First-principles data

compound & space group & theory & computed least direct gap [eV] \\
\hline
cesium tetrafluoroaluminate (CsAlF$_{4}$) & P$\bar{6}$2m & r²SCAN+rVV10 & 8.09 \\
magnesium sulfide (MgS$_{3}$) & P$\bar{4}$2$_{1}$m & DFT-r2SCAN & 2.09 \\